We ran DD-r²SCANH with spin-orbit coupling on Mg4ZnO5 in C2/m and found that its excess of the least direct gap over the band gap by DD-r2SCANH is 0.33 eV.

We ran r²SCAN on Ti13Pb3 in Pmm2 and found that its shear modulus is 40 GPa and its Young's modulus is 105 GPa.